Simulation summary

crystal	space group	method	dip position in the reflection spectrum [nm]	dip reflectance [%]
Zr₄ZnAlN₂	P6̄m2	DFT (r2SCAN)	600	49
GaSn₂Ge	I4̄2d	DFT (r2SCAN)	550	31
Mg₃ZrCu₄	R3̄m	DFT (r2SCAN)	390	48
Mn₂Co	I4/mmm	DFT (r2SCAN)	600	50
Nb₁₂ZnGa₃	Pmmm	DFT (r2SCAN)	470	53
SrAu3Zn	I4mm	DFT (r2SCAN)	700	65
NiSbO₄	I4₁md	r²SCAN+U	510	7
Zr₄RhIr	I422	DFT (r2SCAN)	690	53
Sc₃PdPt₂Ga₃	P6̄2m	DFT (r2SCAN)	440	45
K₄Au₇Ge₂	R3̄m	DFT (r2SCAN)	590	40
ScRuCuAl	Pmmm	DFT (r2SCAN)	480	42
Y₃Ni₄Ga₄	I4̄3m	DFT (r2SCAN)	520	44